Computed values

## a free-standing (111) film of 5 cation layers cut from cubic P-43m ZrO2, bare, held to its symmetry
r2SCAN+rVV10 results
remark: not checked against measurements; keeps its phase only while its symmetry is held
in-plane surface stress τ in the direction of the 7.22 Å cell vector (positive in tension): 5.27 N/m
surface stress component perpendicular to the 7.22 Å axis (positive in tension): 5.27 N/m
magnitude of the shear component of the surface stress along the 7.22 Å axis: 0.00 N/m

## a-In–Ga–Zn–O with cation ratio In:Ga:Zn = 2:1:2, 11 non-hydroxyl O atoms (those within 4 Å of the defect) at interstitial H (charge -1; as a hydroxyl; nearest metals Zn at 2.3 Å, In at 2.5 Å, Zn at 2.5 Å, In at 2.6 Å and Ga at 2.7 Å)
r2SCAN results
remark: not checked against measurements; a learned potential made the glass; it may ionize in a larger cell; metals trap two of the electrons, and in HSE06 such forms are almost never as stable as charge +1; includes a lasting rearrangement of the glass; without the cell's charged background, about 0.2 eV higher per unit of positive charge
average initial-state O 1s core-level binding energy shift relative to the same atoms in the defect-free structure: -0.04 eV

## bare Mo(110), C atom (bonded to H, O and C, and to 2 Mo of the surface) of intact adsorbed MeCHO, coverage 0.89 per nm²
PBEsol ΔSCF on r2SCAN+rVV10 geometries results
remark: not checked against measurements
core-level C 1s binding-energy shift (relative to C bonded to H, O and C in gaseous MeCHO, after adding the adsorbate-free surface's work function): -3.65 eV

## amorphous In-Ga-Zn oxide (In:Ga:Zn = 2:1:3), O atom (bonded to 2 In and 1 Zn at 1.97 to 2.10 Å), defect-free, quenched sample 2
LAK on r2SCAN geometries results
remark: such values missed their lab check; a learned potential made the glass
¹⁷O QCC (C_Q): -4.26 MHz

## the aqueous cleavage of the Ge-H bond of Ge(GeH3)3-H (a cluster model of germanium) by HF, 3 further explicit waters, etchant at 1 mol/L, direct path with no adduct
ωB97M-V/SMD//B3LYP-D4 results
remark: this method missed its lab check
electronic energy of the pre-reaction complex with respect to the separated reactants: -24.6 kJ/mol
electronic energy of the transition state relative to the separated reactants (Ge-F forms, Ge-H breaks and H transfer): 108.1 kJ/mol
electronic energy of the post-reaction complex with respect to the separated reactants: -8.7 kJ/mol

## amorphous In-Ga oxide (In:Ga = 3:1), O atom (bonded to 3 In and 1 Ga; 3.58 Å from the defect) at an O vacancy holding two H (charge +2; as one H on metal and a hydroxyl; the missing O was bonded to 1 In and 2 Ga; nearest metals Ga at 1.7 Å, Ga at 2.2 Å, In at 2.4 Å, In at 3.2 Å and Ga at 3.4 Å)
HSE06 on r2SCAN geometries results
remark: such values missed their lab check; a learned potential made the glass; includes a lasting rearrangement of the glass
¹⁷O QCC (C_Q): 5.15 MHz

## clean (0001) surface of ruthenium, band of the symmetric Ru-O stretch of O bonded to three Ru (2 modes per cell) at the reacting site after the step O2 → O* + O* (O2 dissociates at its O-O bond), A_cell = 1.0 nm²
PBEsol results
remark: the product may have lower forms
average interatomic distance in the bonds that stretch: 1.985 Å

## an As vacancy near the interface of Al2O3 on cation-terminated In0.5Ga0.5As(001), 4.8 Å into the In0.5Ga0.5As from interface 2, the lower cation-terminated (001) face of In0.5Ga0.5As against Al2O3, at a site bonded to 2 Ga + 2 In, Fermi level at the VBM of In0.5Ga0.5As, against grey As
r2SCAN results
remark: one site in one model; not checked against measurements
E_form(q = +3): 3.22 eV
E_form(q = +2): 3.11 eV
E_form(q = +1): 2.44 eV
E_form(q = 0): 2.91 eV
E_form(q = -1): 3.21 eV

## aqueous conversion of [Cu(H3SiO4)(H2O)] (linear, singlet, ligand bound by 1 O, protonated at O ×3) to [Cu(H3SiO4)(H2O)2] (T-shaped, singlet, ligand bound by 1 OH, protonated at O ×2 and coordinated O), balanced by liquid water; ligand, in any protonation state: silicate
ωB97M-V/SMD//B3LYP-D4 with no outer waters results
remark: not checked against measurements
standard Gibbs energy change at 25 °C: 36.5 kJ/mol

## clean (-111) face of HfO2 in the monoclinic phase, surface O atom (bonded to H and 2 Hf; 0.1 Å above the adsorbate-free surface's top heavy atom) beside reacted HCOOH (split into CHO2 (on Hf) and H (on O)), surface concentration Γ = 0.76 nm⁻²
r2SCAN+rVV10 results
remark: other products may be lower
length of the O–H bond: 0.97 Å
minimum O–Hf bond length: 2.15 Å
O-Hf bond length (max): 2.20 Å

## H-covered diamond(001)-2×1, reaction CH3(g) + H* → CH4(g) (abstraction by a radical) at a surface C atom, 1.01 nm² cell
RPBE//r2SCAN+rVV10 results
remark: r2SCAN+rVV10 missed its lab check on barriers
activation energy from the adsorbed state: 0.49 eV
transition state energy with respect to the isolated reactants: 0.54 eV
reverse barrier from the adsorbed products: 0.71 eV
E_a,overall incl. desorption (largest energy increase from any state to a later one): 0.54 eV

## antipolar Pbca phase of ZrO2 with 6.25% of the cations replaced by Y, another 3.12% by Ge and 1.56% of the O atoms removed for charge compensation, unstressed, disorder represented by a single Zr29Y2GeO63 quasirandom cell
r2SCAN+rVV10 results
average Bader charge of Y: 2.25 e
average Bader charge of Zr: 2.68 e
average Bader charge of Ge: 2.52 e
average Bader charge of O: -1.35 e